Computed values

* Li$_{4}$SO$_{3}$H$_{4}$ (Pm, #6): AK13 orientationally averaged effective hole mass (harmonic average) 2.027 m0
* ZrS (P4/nmm), Pd substituting for Zr, 1 in 16: hybrid DFT (HSE06) (remark: doubtful: the cells may differ in a second way, such as a distortion that only some of them made, so their differences needn't come from the stated change) DOS near E$_{F}$ (about ±0.4 eV) 0.385 states/eV per atom
* Ge$_{3}$Si (P2$_{1}$/m, #11), (1 1 0) surface, 10.1 Å film, hydrogen-capped: LAK electron affinity χ 3.04 eV
* Lu2Sn2O7 (Fd-3m), Y substituting for Lu, 1 in 8: hybrid DFT (HSE06) calculated width of the largest electronic gap close to E$_{F}$ 4.437 eV, calculated energy of the lowest unoccupied state relative to the highest occupied state 4.437 eV
* SrBiAs (Cmcm, #63), $\mathrm{As_{Bi}}^{×}$, 30-atom cell: vdW-DF3-opt1 (remark: doubtful: the cells may differ in a second way, such as a distortion that only some of them made, so their differences needn't come from the stated change) DOS near E$_{F}$ (about ±0.4 eV) 0.374 states/eV per atom
* Ca$_{3}$Mg$_{2}$Al$_{7}$ (C2/m, #12), (1 0 0) surface, 9.2 Å film: HSE03 (remark: doubtful) DOS near E$_{F}$ (about ±0.2 eV) 0.398 states/eV per atom
* Sc$_{5}$As$_{4}$Se (Immm, #71): MACE-MPA-0 (machine-learned potential) average volume per atom 20.6 A^3/atom
* TiSiC$_{2}$ (P3m1, #156): MACE-MPA-0+D3(BJ) (machine-learned potential) bulk modulus 182 GPa
* Sc$_{2}$GeTe$_{4}$ (P$\bar{1}$, #2), (0 0 1) surface, 12.8 Å film: HSE03+SOC calculated electronic band gap 0.58 eV
* HfSe (I41md), P substituting for Se, 1 in 18: SCAN+rVV10 (remark: doubtful: it includes the strain energy of another functional's geometry) substitution energy E$_{sub}$ -0.27 eV
* palladium sulfide (P4$_{2}$/mmc, #131), $\mathrm{Se_{S}}$, 2.78% Se: SG4 calculated energy of the lowest unoccupied state relative to the highest occupied state 0.000 eV
* BiSbSe$_{2}$Te (R3m, #160), freestanding sheet, 2 layers: HSE06@PBE ionization potential (IP) 5.69 eV
* CoAl$_{5}$ (I4/mcm, #140), $\mathrm{V_{Al}}^{×}$ (9-fold site), 24-atom cell, Al-rich: DFT (PBEsol) formation enthalpy 1.19 eV
* NiAs-type IrSn (P63/mmc), (100) surface, 10.0 Å film: DFT (PBEsol) electron work function 4.76 eV
* Mn$_{4}$FePtNi$_{4}$ (P4mm, #99), (1 1 0) surface, 8.2 Å film: DFT (r2SCAN) electron work function 4.52 eV
* CaAu$_{10}$Ag$_{2}$ (P$\bar{1}$, #2), $\mathrm{Li_{Ag}}$, 1 in 4: GAM (remark: doubtful) DOS near E$_{F}$ (about ±0.4 eV) 0.262 states/eV per atom